DFT results

Within HISS + transition-state theory with r²SCAN prefactors, interstitial H in amorphous In-Ga-Sn-Zn oxide (In:Ga:Sn:Zn = 2:1:1:2) (mean over sites) (remark: a learned potential made the glass; not checked against measurements; in r2SCAN it would probably ionise first at some sites) is found to have a log₁₀ Γ (Γ in s⁻¹), minimum-barrier H hop between metal sites, charge -1, T = 100 °C of -1.0, a log₁₀ Γ (Γ in s⁻¹), minimum-barrier H hop between metal sites, charge -1, T = 250 °C of 3.1 and a log₁₀ Γ (Γ in s⁻¹), minimum-barrier H hop between metal sites, charge -1, T = 400 °C of 5.4.
substitutional Cl at the O site in a-InGaZnO with In:Ga:Zn = 1:1:4 (site-averaged) was studied in HSE06 (relaxed in HSE06) + transition-state theory with r²SCAN prefactors (remark: a learned potential made the glass; not checked against measurements; a lower hop is often missed; one hop doesn't show how mobile it is), where its log10 of the lowest-barrier hop rate per second, charge +1, Cl moving to another site, at 100 °C equals -5.3, its log10 of the lowest-barrier hop rate per second, charge +1, Cl moving to another site, at 250 °C equals -0.1 and its log10 of the lowest-barrier hop rate per second, charge +1, Cl moving to another site, at 400 °C equals 2.8.